DFT results

Q: What does DFT (r2SCAN) give for ScFeCo in Imma, no. 74?
A: The nearest-neighbour Fe–Co distance is 2.46 Å and the nearest-neighbour Sc–Co distance is 2.82 Å.

Task: estimate the r2SCAN+rVV10 result for Cs3Np3ZrS8 in R-3m.
Answer: nearest-neighbour Zr–S distance 2.61 Å, nearest-neighbour Np–S distance 2.78 Å and nearest-neighbour Cs–S distance 3.47 Å

Task: estimate the DFT (r2SCAN) result for Y3IrAgAuIn3 in P-6, no. 174.
Answer: nearest-neighbour Ag–In distance 2.82 Å, nearest-neighbour Au–In distance 2.90 Å, nearest-neighbour Ir–In distance 2.90 Å and nearest-neighbour Y–Ir distance 2.93 Å

Task: estimate the DFT (r2SCAN) result for Zr6PtAl2 in P-62m.
Answer: nearest-neighbour Zr–Pt distance 2.72 Å and nearest-neighbour Zr–Al distance 2.98 Å